| crystal | symmetry | functional | result |
|---|---|---|---|
| Ti$_2$GeO$_6$ | I4/m, tetragonal | HSE06 | computed band gap 4.05 eV |
| ordered In$_2$Te$_{0.5}$Se$_{2.5}$ | Imma, orthorhombic | HSE06 | computed least direct gap 0.38 eV |
| CsBa6HfRu4O18 | R3m | r2SCAN+rVV10 | computed band gap 0.42 eV |
| intermetallic LiTa$_2$Ru$_3$ | P4/mmm, tetragonal | PBEsol | shear modulus 95 GPa; Young's modulus 247 GPa |